DFT (r2SCAN) gives BaZnBe2(BO3)2F2 in #147 a calculated lowest direct bandgap of 6.20 eV. r²SCAN+rVV10 gives ordered W0.5Mo0.5Se1.5S0.5 in #187 a calculated lowest direct bandgap of 0.84 eV and a calculated Eg (with SOC) of 0.60 eV. DFT (r2SCAN) predicts that PrBi2O4I in #123 (remark: 4f levels left out) has a calculated lowest direct bandgap of 2.02 eV. DFT (r2SCAN) predicts that double perovskite Ca2MgTeO6 has a calculated lowest direct bandgap of 4.26 eV and a calculated Eg (with SOC) of 4.12 eV.